Calculated properties

At the r2SCAN level, a (001) film of NiBiSe (about 9 Å thick) shows a work function Φ of 4.29 eV.
At the vdW-DF2 level, a freestanding sheet of HfPtSe₃Te (#8) (2 monolayers) (remark: doubtful) shows a work function Φ of 5.00 eV.
According to HISS, the (100) surface of YIr2P2 (P4/nmm) (4.1 Å film) has a work function Φ of 4.37 eV.
At the r2SCAN level, a (10-10)-oriented surface of CrIr₅ (#189) (8.1 Å thick film) (remark: doubtful) shows a work function Φ of 5.00 eV.
According to PBEsol, a (100)-oriented surface of WRh₃ (#59) (10.8 Å thick film) has a work function Φ of 5.20 eV.
According to LDA, a (100)-oriented surface of Ag₂Cu (#129) (9.9 Å thick film) has a work function Φ of 4.63 eV.
According to HSE06, a (110)-oriented surface of Ta₃Mo₂Fe (#123) (8.9 Å thick film) has a work function Φ of 4.78 eV.
According to r²SCAN+D3(BJ), a freestanding sheet of OsOF₃ (#63) (layer count 1) has a work function Φ of 7.92 eV.